Within RPBE ΔSCF on r²SCAN+rVV10 geometries, a surface Ta atom (bonded to 5 N and H, and to C of the adsorbate; 0.7 Å below the adsorbate-free surface's top heavy atom; one of 2 alike) beside intact adsorbed AlMe3 on clean (100) facet of the cubic polymorph of TaN (distorted structure) (adsorbed at an areal density of 0.65/nm²) (remark: its lab check passed, but had no case like this; the thin slab distorts; the surface is metastable, as it has a lower form; the slab is probably too thin, so it may be 0.4 eV off) is found to have a Ta 4f7/2 binding energy shift relative to the substrate peak of -0.11 eV.